Calculated properties

PbLi2GeSe4 (space group #121) was studied in revTPSS, where its harmonic mean of the directional hole effective masses equals 0.555 m_0. Within r2SCAN, BaTl2W2O8 (space group R-3m) is found to have a harmonic mean of the directional hole effective masses of 1.241 m_0. A sheet of ScSbSe2Te (space group Cm) (2 layers) was studied in r²SCAN+D3(BJ) (remark: doubtful: the gap is so narrow that the bands may be inverted), where its harmonic mean of the directional hole effective masses equals 0.677 m_0. Within r2SCAN, ordered GaP0.2As0.8 (space group #44) is found to have a harmonic mean of the directional hole effective masses of 0.172 m_0.